DFT results

When a surface Mo atom (bonded to 10 Mo, and to C of the adsorbate; level with the adsorbate-free surface's top heavy atom; one of 4 alike) beside intact adsorbed Ru(EtCp)2 on adsorbate-free Mo (110) facet (coverage 0.89 per nm²) is calculated with RPBE ΔSCF on r2SCAN+rVV10 geometries (remark: its lab check passed, but had no case like this; partly dissociated, with a bond stretched by over 18%), the Fermi-referenced Mo 3d5/2 XPS binding energy calibrated to a single measured peak is 227.73 eV and the Mo 3d5/2 core-level shift with respect to the substrate line is -0.16 eV.